Computed values

According to r2SCAN, orthorhombic Y₄MgCu₃ (Pmmm) has a color coordinate L* of 73, a colour parameter a* of -1, a CIELAB yellow-blue coordinate b* of 4 and a C* of 4. According to r2SCAN, trigonal BaCaAl₄ (P3̄m1) has a color coordinate L* of 80, a colour parameter a* of 4, a CIELAB yellow-blue coordinate b* of -3 and a C* of 5. At the r2SCAN level, cubic NbCoRuIn (F4̄3m) shows a color coordinate L* of 79, a colour parameter a* of -2, a CIELAB yellow-blue coordinate b* of -4 and a C* of 4. According to r2SCAN, monoclinic La₃Co₂Ga₃ (C2/m) has a color coordinate L* of 78, a colour parameter a* of 2, a CIELAB yellow-blue coordinate b* of -2 and a C* of 3. At the r2SCAN level, tetragonal Ca₃ZnGa₂ (P4/mmm) shows a color coordinate L* of 80, a colour parameter a* of 6, a CIELAB yellow-blue coordinate b* of 1 and a C* of 6. At the r2SCAN level, monoclinic Pt₂ZnSi₂ (C2/m) shows a color coordinate L* of 76, a colour parameter a* of -3, a CIELAB yellow-blue coordinate b* of 3 and a C* of 5. At the r2SCAN level, tetragonal BaSrCa₂Pd (P4/mmm) shows a color coordinate L* of 77, a colour parameter a* of -1, a CIELAB yellow-blue coordinate b* of 2 and a C* of 2. According to r2SCAN, tetragonal ZrTiRh₂ (P4/mmm) has a color coordinate L* of 78, a colour parameter a* of 1, a CIELAB yellow-blue coordinate b* of 8 and a C* of 8. According to r2SCAN, hexagonal Mg₃Bi (P6₃/mmc) has a color coordinate L* of 86, a colour parameter a* of -3, a CIELAB yellow-blue coordinate b* of -2 and a C* of 4. At the r2SCAN+rVV10 level, tetragonal Zr₃Te₂ (I4/mmm) shows a color coordinate L* of 69, a colour parameter a* of -2, a CIELAB yellow-blue coordinate b* of -4 and a C* of 5. At the r2SCAN level, monoclinic MgInSi (P2₁/m) shows a color coordinate L* of 79, a colour parameter a* of 3, a CIELAB yellow-blue coordinate b* of -2 and a C* of 4. According to r2SCAN, cubic CaAu₅ (F4̄3m) has a color coordinate L* of 79, a colour parameter a* of 5, a CIELAB yellow-blue coordinate b* of -1 and a C* of 6. According to r2SCAN, tetragonal V₅Mo₂Rh (I4/mmm) has a color coordinate L* of 81, a colour parameter a* of 3, a CIELAB yellow-blue coordinate b* of 3 and a C* of 4. According to r2SCAN, RuSn4 (I4/mmm) has a color coordinate L* of 75, a colour parameter a* of 2, a CIELAB yellow-blue coordinate b* of -4 and a C* of 4. According to r2SCAN, TbPdIn (P-62m) has a color coordinate L* of 76, a colour parameter a* of -3, a CIELAB yellow-blue coordinate b* of 0.00 and a C* of 3. According to r2SCAN, YNiRuSi2 (I-4m2) has a color coordinate L* of 76, a colour parameter a* of 5, a CIELAB yellow-blue coordinate b* of 11 and a C* of 12. According to r2SCAN, orthorhombic LiIrPt₂ (Cmmm) has a color coordinate L* of 89, a colour parameter a* of -1, a CIELAB yellow-blue coordinate b* of 4 and a C* of 5. According to r2SCAN, orthorhombic Ba₃NiSn₄ (Pmmn) has a color coordinate L* of 70, a colour parameter a* of 2, a CIELAB yellow-blue coordinate b* of -6 and a C* of 6. At the r2SCAN level, cubic Ni₃PtO (Pm3̄m) shows a color coordinate L* of 80, a colour parameter a* of 2, a CIELAB yellow-blue coordinate b* of 7 and a C* of 8. At the r2SCAN+rVV10 level, hexagonal TaNbSe₄ (P6̄m2) shows a color coordinate L* of 63, a colour parameter a* of -1, a CIELAB yellow-blue coordinate b* of -5 and a C* of 5. At the r2SCAN level, tetragonal Ca₂Au₄AlSi₃ (P4̄m2) shows a color coordinate L* of 73, a colour parameter a* of 3, a CIELAB yellow-blue coordinate b* of 0.00 and a C* of 3. At the r2SCAN level, monoclinic Sr₃Pt₂Sn₃ (C2/m) shows a color coordinate L* of 76, a colour parameter a* of -2, a CIELAB yellow-blue coordinate b* of 8 and a C* of 8. According to r2SCAN, tetragonal Sr₂CuO₄ (I4/mmm) has a color coordinate L* of 67, a colour parameter a* of 10, a CIELAB yellow-blue coordinate b* of -5 and a C* of 11. At the r2SCAN level, tetragonal Nb₅As₄ (I4/m) shows a color coordinate L* of 75, a colour parameter a* of 3, a CIELAB yellow-blue coordinate b* of 2 and a C* of 3.